Calculated properties

VCoGa (space group P63/mmc, hexagonal) was studied in r²SCAN, where its abs. cross section per particle volume (small sphere in water, 400–700 nm) equals 16 μm²/μm³ and its abs. cross section per particle volume (small sphere in water, 700–1350 nm) equals 3.6 μm²/μm³.
Within r2SCAN+rVV10, PtTe2 (space group P63mc) is found to have an abs. cross section per particle volume (small sphere in water, 400–700 nm) of 13 μm²/μm³ and an abs. cross section per particle volume (small sphere in water, 700–1350 nm) of 4.0 μm²/μm³.
Within r2SCAN+rVV10, Ba4BiTe3 (space group Pm-3m) is found to have an abs. cross section per particle volume (small sphere in water, 400–700 nm) of 5.6 μm²/μm³ and an abs. cross section per particle volume (small sphere in water, 700–1350 nm) of 2.4 μm²/μm³.
MgPd9Cu2 (space group P4/mmm) was studied in r²SCAN, where its abs. cross section per particle volume (small sphere in water, 400–700 nm) equals 17 μm²/μm³ and its abs. cross section per particle volume (small sphere in water, 700–1350 nm) equals 3.8 μm²/μm³.
Within r²SCAN, Mg5PdIn6 (space group Immm, orthorhombic) is found to have an abs. cross section per particle volume (small sphere in water, 400–700 nm) of 7.8 μm²/μm³ and an abs. cross section per particle volume (small sphere in water, 700–1350 nm) of 3.2 μm²/μm³.
Zr2Zn3Sn (space group Fmmm, orthorhombic) was studied in r²SCAN, where its abs. cross section per particle volume (small sphere in water, 400–700 nm) equals 12 μm²/μm³ and its abs. cross section per particle volume (small sphere in water, 700–1350 nm) equals 4.9 μm²/μm³.
SmPdAl (space group Pnma) was studied in r²SCAN, where its abs. cross section per particle volume (small sphere in water, 400–700 nm) equals 20 μm²/μm³ and its abs. cross section per particle volume (small sphere in water, 700–1350 nm) equals 4.5 μm²/μm³.
Ca2InBi6 (space group C2/m) was studied in r2SCAN+rVV10, where its abs. cross section per particle volume (small sphere in water, 400–700 nm) equals 14 μm²/μm³ and its abs. cross section per particle volume (small sphere in water, 700–1350 nm) equals 3.8 μm²/μm³.
La2Zn4GaGe3 (space group P-4m2) was studied in r²SCAN, where its abs. cross section per particle volume (small sphere in water, 400–700 nm) equals 12 μm²/μm³ and its abs. cross section per particle volume (small sphere in water, 700–1350 nm) equals 4.4 μm²/μm³.
Within r²SCAN, HfNbCAs (space group P63mc, hexagonal) is found to have an abs. cross section per particle volume (small sphere in water, 400–700 nm) of 14 μm²/μm³ and an abs. cross section per particle volume (small sphere in water, 700–1350 nm) of 4.7 μm²/μm³.
nickel monophosphide (space group Cmc21, orthorhombic) was studied in r²SCAN, where its abs. cross section per particle volume (small sphere in water, 400–700 nm) equals 14 μm²/μm³ and its abs. cross section per particle volume (small sphere in water, 700–1350 nm) equals 4.6 μm²/μm³.
CaY2Ag2 (space group P4/mbm) was studied in r²SCAN, where its abs. cross section per particle volume (small sphere in water, 400–700 nm) equals 40 μm²/μm³ and its abs. cross section per particle volume (small sphere in water, 700–1350 nm) equals 5.9 μm²/μm³.
BaMg2Ni (space group Cmcm, orthorhombic) was studied in r²SCAN, where its abs. cross section per particle volume (small sphere in water, 400–700 nm) equals 22 μm²/μm³ and its abs. cross section per particle volume (small sphere in water, 700–1350 nm) equals 6.5 μm²/μm³.
CaYIrGa (space group Amm2) was studied in r²SCAN, where its abs. cross section per particle volume (small sphere in water, 400–700 nm) equals 19 μm²/μm³ and its abs. cross section per particle volume (small sphere in water, 700–1350 nm) equals 5.7 μm²/μm³.
Within r²SCAN, Ho2Ni3B6 (space group Cmmm) is found to have an abs. cross section per particle volume (small sphere in water, 400–700 nm) of 19 μm²/μm³ and an abs. cross section per particle volume (small sphere in water, 700–1350 nm) of 4.6 μm²/μm³.
FePd3Cu2 (space group P4/mmm, tetragonal) was studied in r²SCAN, where its abs. cross section per particle volume (small sphere in water, 400–700 nm) equals 16 μm²/μm³ and its abs. cross section per particle volume (small sphere in water, 700–1350 nm) equals 3.4 μm²/μm³.
Ni5IrZn4 (space group P4/mmm, tetragonal) was studied in r²SCAN, where its abs. cross section per particle volume (small sphere in water, 400–700 nm) equals 20 μm²/μm³ and its abs. cross section per particle volume (small sphere in water, 700–1350 nm) equals 4.3 μm²/μm³.
Within r²SCAN, CaAg2SbS4 (space group I-4m2) is found to have an abs. cross section per particle volume (small sphere in water, 400–700 nm) of 15 μm²/μm³ and an abs. cross section per particle volume (small sphere in water, 700–1350 nm) of 8.6 μm²/μm³.
ScTiO (space group P4/nmm, tetragonal) was studied in r²SCAN, where its abs. cross section per particle volume (small sphere in water, 400–700 nm) equals 25 μm²/μm³ and its abs. cross section per particle volume (small sphere in water, 700–1350 nm) equals 7.5 μm²/μm³.
Within r²SCAN, Mg2RhZn6 (space group P42/mnm) is found to have an abs. cross section per particle volume (small sphere in water, 400–700 nm) of 14 μm²/μm³ and an abs. cross section per particle volume (small sphere in water, 700–1350 nm) of 3.4 μm²/μm³.
Mg3RhPt2In3 (space group P-62m, hexagonal) was studied in r²SCAN, where its abs. cross section per particle volume (small sphere in water, 400–700 nm) equals 22 μm²/μm³ and its abs. cross section per particle volume (small sphere in water, 700–1350 nm) equals 3.8 μm²/μm³.
Within r²SCAN, Nb12IrAl3 (space group Pmmm, orthorhombic) is found to have an abs. cross section per particle volume (small sphere in water, 400–700 nm) of 11 μm²/μm³ and an abs. cross section per particle volume (small sphere in water, 700–1350 nm) of 3.4 μm²/μm³.
Sr2Au3In4Bi (space group P-4m2, tetragonal) was studied in r²SCAN, where its abs. cross section per particle volume (small sphere in water, 400–700 nm) equals 18 μm²/μm³ and its abs. cross section per particle volume (small sphere in water, 700–1350 nm) equals 5.1 μm²/μm³.
BaSrAu2In2 (space group P-3m1) was studied in r²SCAN, where its abs. cross section per particle volume (small sphere in water, 400–700 nm) equals 39 μm²/μm³ and its abs. cross section per particle volume (small sphere in water, 700–1350 nm) equals 7.4 μm²/μm³.
Within r²SCAN, Nb2CuC MAX phase is found to have an abs. cross section per particle volume (small sphere in water, 400–700 nm) of 12 μm²/μm³ and an abs. cross section per particle volume (small sphere in water, 700–1350 nm) of 5.6 μm²/μm³.
Within r²SCAN, SrPt2Al9 (space group I41/amd, tetragonal) is found to have an abs. cross section per particle volume (small sphere in water, 400–700 nm) of 11 μm²/μm³ and an abs. cross section per particle volume (small sphere in water, 700–1350 nm) of 2.9 μm²/μm³.
Within r²SCAN, HfZrIn2 (space group P4/mmm, tetragonal) is found to have an abs. cross section per particle volume (small sphere in water, 400–700 nm) of 14 μm²/μm³ and an abs. cross section per particle volume (small sphere in water, 700–1350 nm) of 6.8 μm²/μm³.
Within r²SCAN, Ni2PtCu2Zn2 (space group C2/m, monoclinic) is found to have an abs. cross section per particle volume (small sphere in water, 400–700 nm) of 18 μm²/μm³ and an abs. cross section per particle volume (small sphere in water, 700–1350 nm) of 4.4 μm²/μm³.
HfGa7 (space group Fm-3m, cubic) was studied in r²SCAN, where its abs. cross section per particle volume (small sphere in water, 400–700 nm) equals 7.4 μm²/μm³ and its abs. cross section per particle volume (small sphere in water, 700–1350 nm) equals 1.3 μm²/μm³.
La8P3S5 (space group R-3m, rhombohedral) was studied in r2SCAN+rVV10, where its abs. cross section per particle volume (small sphere in water, 400–700 nm) equals 10 μm²/μm³ and its abs. cross section per particle volume (small sphere in water, 700–1350 nm) equals 32 μm²/μm³.
SrPtAuGa2 (space group P4/nmm, tetragonal) was studied in r²SCAN, where its abs. cross section per particle volume (small sphere in water, 400–700 nm) equals 25 μm²/μm³ and its abs. cross section per particle volume (small sphere in water, 700–1350 nm) equals 4.5 μm²/μm³.
TiCu4Al (space group Cmmm, orthorhombic) was studied in r²SCAN, where its abs. cross section per particle volume (small sphere in water, 400–700 nm) equals 11 μm²/μm³ and its abs. cross section per particle volume (small sphere in water, 700–1350 nm) equals 4.1 μm²/μm³.